Within DFT-PBE, LiCuHgI4 (P222) (remark: doubtful) is found to have an ε<sub>s</sub> of 9.3.
Within DFT-PBEsol, rocksalt caesium hydride is found to have an ε<sub>s</sub> of 9.7.
HfPbSi4N8 (P1) was studied in DFT-PBE (remark: doubtful), where its ε<sub>s</sub> equals 17.9.
ordered Mg<sub>0.5</sub>Zn<sub>0.5</sub>F<sub>2</sub> (I4<sub>1</sub>md, tetragonal) was studied in DFT-r2SCAN, where its ε<sub>s</sub> equals 6.3.
ordered Sc<sub>0.5</sub>In<sub>0.5</sub>N (Pmmn, orthorhombic) was studied in DFT-PBE, where its ε<sub>s</sub> equals 48.1.
Within DFT-PBEsol, AgReO4 (I41/a) is found to have an ε<sub>s</sub> of 9.5.
Within DFT-PBE, ordered Si<sub>1.5</sub>Ge<sub>1.5</sub>N<sub>4</sub> (R-3m, rhombohedral) is found to have an ε<sub>s</sub> of 15.4.
magnesium metasilicate (MgSiO<sub>3</sub>) (C2/m, monoclinic) was studied in DFT-PBE, where its ε<sub>s</sub> equals 14.4. Experimentally, MgSiO3 (enstatite, Pbca) has a static permittivity of 8 (typical rounded value, at MHz to GHz).
ilmenite NaSbO3 (R-3) was studied in DFT-PBEsol, where its ε<sub>s</sub> equals 7.8.
Within DFT-PBEsol, 3C-germanium carbide is found to have an ε<sub>s</sub> of 11.0.
Within DFT-PBEsol, ordered In<sub>0.2</sub>Ga<sub>0.4</sub>Al<sub>0.4</sub>P (Imm2, orthorhombic) is found to have an ε<sub>s</sub> of 12.1.
Within DFT-PBE, ScInAl<sub>4</sub>N<sub>6</sub> (Cm, monoclinic) is found to have an ε<sub>s</sub> of 11.0.